Relaxed structures from a DFT study of these cases:
- the reaction La(acnac)* + Cl* + Hacnac(g) → La(acnac)2* + HCl(g) (acnac = 4-iminopent-2-en-2-olate) at a top La atom (originally bonded to 8 Cl) on LaCl3(10-10)
- the reaction La(acnac)2* + Cl* → La vacancy + LaCl(acnac)2(g) (acnac = 4-iminopent-2-en-2-olate) at a top La atom (originally bonded to 8 Cl) on LaCl3(10-10)
- the reaction La* + 3 Cl* → La vacancy + LaCl3(g) at a top La atom (originally bonded to 8 Cl) on LaCl3(10-10)
- the reaction La* + 3 Cl* + 2 Hacnac(g) → La vacancy + LaCl(acnac)2(g) + 2 HCl(g) (acnac = 4-iminopent-2-en-2-olate) at a top La atom (originally bonded to 8 Cl) on LaCl3(10-10)
- the etch reaction LaCl3(s) + 2 Hacnac(g) → LaCl(acnac)2(g) + 2 HCl(g) (acnac = 4-iminopent-2-en-2-olate) of bulk LaCl3 (P63/m)
- a top La atom (originally bonded to 8 Cl) carrying 1 acnac (the surface has 1 Cl fewer; acnac = 4-iminopent-2-en-2-olate) on LaCl3(10-10)
- a top La atom (originally bonded to 8 Cl) carrying 2 acnac (the surface has 2 Cl fewer; acnac = 4-iminopent-2-en-2-olate) on LaCl3(10-10)

They can include metastable forms and reference structures, such as a clean host or a free molecule. Learned potentials proposed many of the starting structures, and made any amorphous part.

A slab (C10Cl70H16La24N2O2), relaxed in r2SCAN+rVV10 with the first 24 atoms held:
124
Lattice="14.9225 0 0 7.4612 13.1115 0 0 0 32.5" pbc="T T F"
Cl 4.605 1.092 6.001
Cl 12.065 1.092 6
Cl 4.604 5.463 6
Cl 12.065 5.463 6
Cl 12.065 9.834 6
Cl 19.526 9.833 6.001
Cl 1.692 1.092 7.381
Cl 9.152 1.092 7.381
Cl 9.153 5.463 7.381
Cl 16.614 5.463 7.381
Cl 9.153 9.833 7.381
Cl 16.614 9.833 7.381
La 3.735 3.277 7.649
La 11.196 3.277 7.649
La 11.196 7.648 7.649
La 18.657 7.647 7.649
La 11.196 12.018 7.649
La 18.657 12.018 7.649
Cl 6.613 3.278 7.957
Cl 14.074 3.277 7.956
Cl 6.613 7.648 7.957
Cl 14.074 7.648 7.956
Cl 14.074 12.018 7.957
Cl 21.535 12.018 7.956
Cl 4.499 1.087 9.485
Cl 11.957 1.093 9.483
Cl 4.497 5.462 9.484
Cl 11.958 5.466 9.485
Cl 11.961 9.834 9.485
Cl 19.419 9.834 9.481
La 7.429 1.086 9.769
La 14.888 1.091 9.768
La 7.425 5.465 9.765
La 14.89 5.467 9.769
La 7.426 9.835 9.772
La 14.893 9.833 9.776
Cl 1.935 3.276 9.968
Cl 9.393 3.277 9.97
Cl 9.393 7.651 9.969
Cl 16.862 7.65 9.969
Cl 9.394 12.016 9.971
Cl 16.861 12.017 9.971
Cl 6.279 3.268 11.375
Cl 13.746 3.28 11.372
Cl 6.274 7.655 11.381
Cl 13.762 7.657 11.391
Cl 13.763 12.012 11.397
Cl 21.196 12.017 11.385
Cl 1.17 1.087 12.464
Cl 8.636 1.09 12.474
Cl 8.621 5.469 12.459
Cl 16.099 5.464 12.464
Cl 8.621 9.831 12.479
Cl 16.11 9.831 12.489
Cl 5.536 1.072 13.894
Cl 12.987 1.125 13.891
Cl 5.518 5.448 13.861
Cl 12.977 5.48 13.852
Cl 12.998 9.835 13.902
Cl 20.448 9.831 13.934
La 7.483 3.273 14.055
La 14.944 3.283 14.066
La 7.457 7.651 14.084
La 14.979 7.651 14.108
La 7.466 12.028 14.082
La 14.997 12.01 14.106
Cl 10.414 3.279 14.34
Cl 2.963 3.258 14.355
Cl 10.404 7.635 14.372
Cl 17.874 7.646 14.408
Cl 10.41 12.005 14.376
Cl 17.878 12.036 14.401
Cl 0.849 1.112 15.898
Cl 8.3 1.134 15.938
Cl 8.307 5.436 15.87
Cl 15.751 5.436 15.881
Cl 8.302 9.818 15.921
Cl 15.755 9.843 15.963
La 11.176 5.394 16.145
La 3.707 1.088 16.184
La 3.702 5.459 16.183
La 11.175 9.81 16.18
La 11.192 1.114 16.279
La 18.677 9.888 16.352
Cl 5.765 3.272 16.478
Cl 13.238 3.354 16.473
Cl 5.781 7.562 16.496
Cl 13.207 7.622 16.472
Cl 13.216 12.021 16.489
Cl 20.738 12.091 16.451
O 10.437 3.292 17.487
O 17.867 11.905 17.495
Cl 2.858 3.24 17.871
Cl 17.715 7.475 17.887
Cl 10.319 7.599 17.864
Cl 10.31 11.999 17.863
H 15.357 12.343 18.315
H 8.041 4.025 18.43
N 12 1.08 18.606
N 19.72 9.966 18.594
H 8.901 0.6 18.747
C 10.029 3.35 18.734
H 9.171 5.329 18.726
C 17.381 11.832 18.709
H 12.745 0.406 18.764
H 5.663 9.459 18.753
C 8.914 4.308 19.023
C 16.166 12.662 18.977
C 11.585 1.624 19.713
C 19.12 10.304 19.696
C 17.914 11.07 19.725
C 10.549 2.604 19.767
H 15.838 12.587 20.012
H 8.65 4.312 20.078
H 17.42 11.139 20.685
H 10.156 2.82 20.752
H 12.874 0.385 20.915
H 5.74 9.452 20.936
C 12.181 1.217 21.031
C 19.659 9.865 21.028
H 19.003 9.091 21.434
H 12.712 2.063 21.475
H 11.392 0.93 21.728
H 19.669 10.689 21.743

A slab (C10Cl70H16La24N2O2), relaxed in r2SCAN+rVV10 with the first 24 atoms held:
124
Lattice="14.9225 0 0 7.4612 13.1115 0 0 0 32.5" pbc="T T F"
Cl 4.605 1.092 6.001
Cl 12.065 1.092 6
Cl 4.604 5.463 6
Cl 12.065 5.463 6
Cl 12.065 9.834 6
Cl 19.526 9.833 6.001
Cl 1.692 1.092 7.381
Cl 9.152 1.092 7.381
Cl 9.153 5.463 7.381
Cl 16.614 5.463 7.381
Cl 9.153 9.833 7.381
Cl 16.614 9.833 7.381
La 3.735 3.277 7.649
La 11.196 3.277 7.649
La 11.196 7.648 7.649
La 18.657 7.647 7.649
La 11.196 12.018 7.649
La 18.657 12.018 7.649
Cl 6.613 3.278 7.957
Cl 14.074 3.277 7.956
Cl 6.613 7.648 7.957
Cl 14.074 7.648 7.956
Cl 14.074 12.018 7.957
Cl 21.535 12.018 7.956
Cl 4.499 1.087 9.485
Cl 11.956 1.094 9.482
Cl 4.497 5.462 9.484
Cl 11.959 5.467 9.486
Cl 11.961 9.834 9.484
Cl 19.419 9.833 9.482
La 7.429 1.085 9.766
La 14.887 1.09 9.771
La 7.426 5.466 9.764
La 14.891 5.465 9.769
La 7.424 9.836 9.774
La 14.894 9.833 9.773
Cl 1.935 3.275 9.969
Cl 9.392 3.279 9.97
Cl 16.862 7.648 9.969
Cl 9.392 7.65 9.972
Cl 9.393 12.016 9.974
Cl 16.861 12.017 9.97
Cl 6.275 3.27 11.372
Cl 13.743 3.277 11.373
Cl 6.273 7.65 11.38
Cl 13.764 7.661 11.388
Cl 13.764 12.011 11.393
Cl 21.191 12.021 11.388
Cl 1.163 1.089 12.474
Cl 8.637 1.091 12.468
Cl 8.621 5.468 12.47
Cl 16.098 5.458 12.465
Cl 8.612 9.833 12.482
Cl 16.114 9.831 12.483
Cl 12.978 5.488 13.821
Cl 5.522 1.07 13.884
Cl 12.984 1.132 13.916
Cl 5.52 5.446 13.865
Cl 12.996 9.838 13.902
Cl 20.44 9.817 13.927
La 7.474 3.264 14.042
La 14.931 3.276 14.072
La 7.449 7.655 14.083
La 14.991 7.657 14.096
La 7.445 12.028 14.096
La 14.994 12.008 14.102
Cl 2.956 3.26 14.361
Cl 10.393 3.277 14.385
Cl 17.874 7.643 14.408
Cl 10.41 7.653 14.354
Cl 10.398 12.009 14.385
Cl 17.872 12.024 14.412
Cl 0.835 1.129 15.917
Cl 8.277 1.105 15.913
Cl 8.315 5.443 15.903
Cl 15.739 5.431 15.879
Cl 8.308 9.801 15.922
Cl 15.754 9.846 15.964
La 11.211 5.46 16.096
La 3.704 1.089 16.184
La 3.696 5.458 16.185
La 11.173 9.827 16.189
La 11.193 1.072 16.357
La 18.672 9.897 16.361
Cl 5.772 3.272 16.478
Cl 13.173 3.403 16.498
Cl 5.774 7.56 16.499
Cl 13.216 7.634 16.463
Cl 13.213 12.022 16.496
Cl 20.758 12.044 16.451
H 9.177 3.419 17.265
O 17.897 11.943 17.529
N 10.117 3.183 17.58
Cl 2.863 3.239 17.88
Cl 17.7 7.466 17.882
Cl 10.326 7.584 17.862
Cl 10.303 11.999 17.869
H 15.518 12.675 18.438
O 11.967 1.272 18.496
N 19.689 9.935 18.606
H 8.679 5.062 18.739
H 5.606 9.379 18.741
C 10.282 3.609 18.833
C 17.497 11.965 18.78
H 9.209 0.823 18.856
C 16.371 12.905 19.08
C 12.204 2.147 19.397
C 9.217 4.459 19.471
C 11.405 3.272 19.609
H 14.284 1.933 19.658
C 19.198 10.378 19.724
C 18.051 11.225 19.795
H 8.493 3.796 19.954
H 16.066 12.855 20.124
H 9.631 5.111 20.239
C 13.383 1.873 20.275
H 11.58 3.841 20.512
H 13.325 0.85 20.652
H 17.64 11.386 20.783
H 5.795 9.398 20.898
C 19.822 10.001 21.038
H 13.468 2.576 21.1
H 19.103 9.43 21.63
H 20.075 10.893 21.613

A slab (C10Cl70H16La24N2O2), relaxed in r2SCAN+rVV10 with the first 24 atoms held:
124
Lattice="14.9225 0 0 7.4612 13.1115 0 0 0 32.5" pbc="T T F"
Cl 4.605 1.092 6.001
Cl 12.065 1.092 6
Cl 4.604 5.463 6
Cl 12.065 5.463 6
Cl 12.065 9.834 6
Cl 19.526 9.833 6.001
Cl 1.692 1.092 7.381
Cl 9.152 1.092 7.381
Cl 9.153 5.463 7.381
Cl 16.614 5.463 7.381
Cl 9.153 9.833 7.381
Cl 16.614 9.833 7.381
La 3.735 3.277 7.649
La 11.196 3.277 7.649
La 11.196 7.648 7.649
La 18.657 7.647 7.649
La 11.196 12.018 7.649
La 18.657 12.018 7.649
Cl 6.613 3.278 7.957
Cl 14.074 3.277 7.956
Cl 6.613 7.648 7.957
Cl 14.074 7.648 7.956
Cl 14.074 12.018 7.957
Cl 21.535 12.018 7.956
Cl 4.5 1.086 9.484
Cl 11.955 1.094 9.481
Cl 4.496 5.459 9.485
Cl 11.958 5.469 9.486
Cl 11.962 9.835 9.484
Cl 19.417 9.835 9.479
La 7.432 1.085 9.768
La 14.886 1.086 9.771
La 7.424 5.467 9.766
La 14.891 5.466 9.763
La 7.422 9.837 9.779
La 14.897 9.836 9.772
Cl 1.934 3.27 9.968
Cl 9.393 3.278 9.974
Cl 9.39 7.652 9.975
Cl 16.864 7.651 9.967
Cl 9.392 12.014 9.974
Cl 16.863 12.021 9.971
Cl 6.279 3.258 11.372
Cl 13.741 3.279 11.365
Cl 6.262 7.653 11.379
Cl 13.771 7.668 11.381
Cl 13.764 12.014 11.393
Cl 21.182 12.019 11.39
Cl 16.105 5.457 12.45
Cl 1.149 1.075 12.474
Cl 8.642 1.081 12.491
Cl 8.608 5.471 12.47
Cl 8.59 9.842 12.491
Cl 16.123 9.843 12.484
Cl 5.511 5.424 13.846
Cl 12.974 5.504 13.797
Cl 5.532 1.062 13.899
Cl 12.969 1.14 13.892
Cl 12.986 9.84 13.893
La 7.468 3.264 14.047
La 14.94 3.284 14.046
Cl 20.423 9.826 13.953
La 7.417 7.658 14.09
La 14.994 7.656 14.087
La 7.412 12.022 14.12
La 14.984 11.997 14.104
Cl 10.388 7.672 14.343
Cl 2.954 3.24 14.35
Cl 10.393 3.293 14.363
Cl 17.871 7.628 14.41
Cl 10.38 12.013 14.387
Cl 17.844 12.024 14.527
Cl 0.811 1.13 15.913
Cl 8.311 5.44 15.89
Cl 15.738 5.426 15.858
Cl 8.282 9.815 15.934
Cl 8.298 1.107 15.979
Cl 15.734 9.815 15.952
La 11.203 5.497 16.08
La 3.69 1.084 16.189
La 3.698 5.445 16.181
La 11.158 9.834 16.182
La 11.239 1.177 16.318
Cl 5.767 3.262 16.48
Cl 13.186 3.447 16.45
Cl 5.775 7.5 16.49
Cl 13.205 7.638 16.454
La 18.675 9.831 16.459
Cl 13.213 12.017 16.502
Cl 20.685 12.086 16.494
H 9.176 3.461 17.264
H 16.711 12.111 17.406
N 10.129 3.255 17.562
N 17.619 11.799 17.752
Cl 2.844 3.22 17.875
Cl 17.69 7.407 17.905
Cl 10.313 7.6 17.852
Cl 10.296 12.002 17.873
O 12.034 1.409 18.436
O 19.605 9.979 18.515
C 10.303 3.689 18.811
H 8.658 5.096 18.757
H 8.798 0.604 18.875
C 17.767 12.175 19.02
C 12.287 2.298 19.32
H 14.379 2.128 19.483
C 9.222 4.497 19.472
C 19.716 10.73 19.543
C 11.463 3.4 19.553
C 16.747 13.097 19.631
C 18.829 11.758 19.84
H 6.871 10.701 19.907
H 8.523 3.804 19.951
C 13.51 2.064 20.145
H 15.973 12.5 20.121
H 9.625 5.148 20.246
H 9.737 0.63 20.386
H 11.651 3.984 20.445
C 5.953 10.432 20.44
H 13.492 1.048 20.544
H 6.002 9.36 20.633
H 18.943 12.259 20.792
H 13.622 2.787 20.95
H 20.835 10.982 21.378

A molecule (C10ClH16LaN2O2), relaxed in r2SCAN+rVV10:
32
C10ClH16LaN2O2
La -1.031 -1.274 -0.448
Cl -2.653 -3.272 -1.151
O -1.294 -0.659 1.771
C -1.75 0.297 2.498
C -1.709 0.062 3.98
C -2.254 1.483 1.993
C -2.346 1.837 0.624
C -2.898 3.21 0.341
N -1.982 1.057 -0.369
H -2.271 -0.844 4.215
H -0.676 -0.117 4.286
H -2.114 0.897 4.548
H -2.604 2.217 2.707
H -2.275 3.972 0.813
H -2.951 3.412 -0.728
H -3.899 3.308 0.766
H -2.12 1.532 -1.258
O 0.309 -0.556 -2.198
C 1.532 -0.561 -2.59
C 1.783 0.043 -3.941
C 2.582 -1.077 -1.85
C 2.488 -1.67 -0.566
C 3.791 -2.117 0.042
N 1.364 -1.833 0.095
H 2.832 0.008 -4.227
H 1.443 1.081 -3.939
H 1.185 -0.485 -4.686
H 3.57 -1.019 -2.285
H 4.452 -1.259 0.186
H 3.642 -2.608 1.003
H 4.307 -2.806 -0.629
H 1.548 -2.261 0.999
